Simulation summary

Task: estimate the r2SCAN meta-GGA result for KUS3 (Pnma, orthorhombic).
Answer: calculated Kane energy at the minimum direct band gap 0.69 eV

Task: estimate the r2SCAN meta-GGA result for Bi12GeO20 (I23).
Answer: calculated Kane energy at the minimum direct band gap 0.12 eV

Task: estimate the r2SCAN meta-GGA result for TaSiO4 (C2/m, monoclinic).
Answer: calculated Kane energy at the minimum direct band gap 0.04 eV

Task: estimate the r²SCAN+U result for La2FeRhO6 (P2_1/c, monoclinic).
Answer: calculated Kane energy at the minimum direct band gap 0.05 eV, calculated absorption onset relative to the band gap 0.14 eV, birefringence value (Δn) at λ = 589 nm 0.506 and n at 589 nm 2.82

Task: estimate the r2SCAN meta-GGA result for CuAu-I-type Ga2SbAs.
Answer: calculated Kane energy at the minimum direct band gap 6.58 eV

Q: What does r2SCAN meta-GGA give for Ta2O3Br3 (Pmmm, orthorhombic) (gap: G0W0, wavelength: 589, thickness: 500)?
A: The calculated Kane energy at the minimum direct band gap is 0.01 eV.

Task: estimate the r2SCAN meta-GGA result for BaLu2O4 (Pnma, orthorhombic).
Answer: calculated Kane energy at the minimum direct band gap 0.00 eV

Q: What does r²SCAN+rVV10 give for CdSc2S4 thiospinel?
A: The calculated Kane energy at the minimum direct band gap is 1.04 eV.

Task: estimate the r²SCAN+rVV10 result for indium monosulfide (InS) (P6_3/mmc, hexagonal).
Answer: calculated Kane energy at the minimum direct band gap 2.83 eV

Task: estimate the r2SCAN meta-GGA result for boron antimonide (BSb) (F-43m, cubic).
Answer: calculated Kane energy at the minimum direct band gap 12.23 eV

Q: What does r2SCAN meta-GGA give for BaSr7Ac8Ga8Ti8O48 (F-43m, cubic) (gap: own, wavelength: 266, thickness: 500)?
A: The calculated Kane energy at the minimum direct band gap is 0.00 eV.

Task: estimate the r²SCAN+U result for perovskite MnVO3 (Pnma).
Answer: calculated Kane energy at the minimum direct band gap 0.08 eV, calculated absorption onset relative to the band gap 0.10 eV, birefringence value (Δn) at λ = 589 nm 0.762 and n at 589 nm 3.17